First-principles data

Formula; Space group; Case; Functional; Remark; Result
amorphous In-Ga-Zn-O (In:Ga:Zn = 1:1:2); -; "O atom (bonded to 2 In and 2 Zn; 3.92 Å from the defect) at an O vacancy holding one H (charge -1; as H on metal; the missing O was bonded to 2 Ga and 1 Zn; nearest metals In at 1.8 Å, Zn at 2.1 Å, Ga at 2.7 Å, In at 3.0 Å and Ga at 3.1 Å)"; r²SCAN; "not checked against measurements; a learned potential made the glass; it may ionize in a larger cell; metals trap two of the electrons, and in HSE06 such forms are almost never as stable as charge +1; without the cell's charged background, about 0.2 eV higher per unit of positive charge; with the core hole its sign may differ"; "initial-state O 1s core-level binding energy shift relative to the O average in the defect-free film -0.29 eV; O 1s binding energy shift in the initial-state approximation, relative to the same atom without the defect -0.42 eV"
SiC (silicon carbide); P63mc, hexagonal; PKA on the C sublattice, 4H structure, one of the nonequivalent lattice sites, 4-fold coordinated by Si, 192-atom simulation cell, T = 0 K, initial velocity along [0.59 -1 0.41 -0.04] at 34° to a nearest-neighbor direction, aimed 0.4 Å wide of the C atom 3.0 Å ahead; r2SCAN molecular dynamics; -; "maximum PKA displacement at a recoil energy of 11.9 eV 1.26 Å; maximum PKA displacement at a recoil energy of 14.3 eV 1.49 Å; maximum PKA displacement at a recoil energy of 17.2 eV 1.95 Å; maximum PKA displacement at a recoil energy of 20.6 eV 2.99 Å; maximum PKA displacement at a recoil energy of 24.8 eV 3.82 Å; maximum PKA displacement at a recoil energy of 27.1 eV 3.80 Å"
amorphous oxide of In and Zn in the atomic ratio 1:3; -; O atom (bonded to 4 Zn at 1.92 to 1.97 Å), defect-free quenched configuration #3; r²SCAN; "such values missed their lab check; a learned potential made the glass"; "¹⁷O QCC (C_Q) 1.26 MHz; electric-field-gradient (EFG) asymmetry η 0.67"
amorphous oxide of In and Zn in the atomic ratio 1:1; -; "O atom (bonded to 2 In and 2 Zn; 2.47 Å from the defect) (the lower in coupling of 2 such) at interstitial H (charge -1; as H on metal; nearest metals Zn at 1.7 Å, Zn at 1.8 Å, In at 2.8 Å, Zn at 2.9 Å and Zn at 3.1 Å)"; LAK on r2SCAN geometries; "such values missed their lab check; a learned potential made the glass; usually not the lowest form at this charge"; ¹⁷O QCC (C_Q) 1.42 MHz
β-gallium oxide; -; Ce substitutional on Ga, Wyckoff letter i, multiplicity 4, first shell of 6 O, mean neighbour distance 2.00 Å, atoms exchanged with the pure elements; r2SCAN with HSE06 band edges; not checked against measurements; "defect formation enthalpy with the Fermi energy at midgap -3.54 eV; equilibrium charge state for a mid-gap Fermi level 1 e"
vacant O site near the interface of (001)-oriented monoclinic HfO2 on amorphous SiO2; -; 0.8 Å into the monoclinic HfO2 from interface 2, total charge +1, reaction: H in the O vacancy → the vacancy + H on a nearby anion; HISS + transition-state theory with a kT/h prefactor; "one path at one site in one model; not checked against measurements"; "base-10 logarithm of the zero-point-corrected forward rate in s⁻¹ at 125 °C -18.6; base-10 logarithm of the zero-point-corrected forward rate in s⁻¹ at 400 °C -5.5; log10(k_rev/s⁻¹) with zero-point energy correction at 125 °C 8.2; log10(k_rev/s⁻¹) with zero-point energy correction at 400 °C 10.4"
amorphous In-Ga-Zn-O (In:Ga:Zn = 10:1:1); -; O atom (neighbours In at 2.17 Å (which has 6 O), In at 2.23 Å (5 O), In at 2.23 Å (5 O), In at 2.27 Å (6 O)), pristine structure from quench run 4, 1 eV line broadening, absolute energy scale set by the measured peak of ZnO; r2SCAN with a full core hole; "not checked against measurements; a learned potential made the glass"; "cross section at the 1st of 2 maxima in the O K-edge NEXAFS spectrum 0.86 Mb; σ_peak (O K-edge, 2nd of 2 peaks) 0.81 Mb"
hydroxyl-covered monoclinic HfO2(-111) with OH densities of 2.3 nm⁻² (terminal) and 2.3 nm⁻² (bridging); -; "surface O atom (bonded to Hf, and to Hf of the adsorbate; accepting an H bond from O; level with the adsorbate-free surface's top heavy atom) beside the adsorbed product of the step O-H* + Hf(OtBu)4 → O-Hf(OtBu)3* + tBuOH, adsorption density 0.76 nm⁻²"; HSE06 ΔSCF on r2SCAN+rVV10 geometries; "its lab check passed, but had no case like this; the product may have lower forms"; "O 1s XPS peak position on a binding-energy scale zeroed at the adsorbate-free surface's vacuum level and calibrated with one measured line 534.89 eV; ΔEB(O 1s) relative to the substrate line -0.31 eV"